DFT results

Crystal  Space group  Case  Functional  Remark  Result
rhombohedral ordered KCl0.5Br0.5  #166  -  vdW-DF-cx  without LO-TO splitting  highest optical phonon frequency at Γ 150 1/cm
orthorhombic ordered In0.5Ga0.5S0.5Te0.5  #31  +1.5% strain applied along the [100] axis  revPBE+D3(BJ)  -  CBM effective mass 0.24 m0